Formula & Case & Method & Quadrupole coupling constant CQ(²⁷Al) [MHz] & Spin density integrated over the atom's Voronoi cell [electrons] \\
\hline
aluminum nitride & Be-on-Al substitution next to a N vacancy (Be_Al–V_N), charge -1, spin 1/2, about Cs symmetry, nucleus: Al with 3 N at 1.90 to 1.91 Å, with the most spin & r²SCAN on HSE06 geometries & -0.76 & 0.272 \\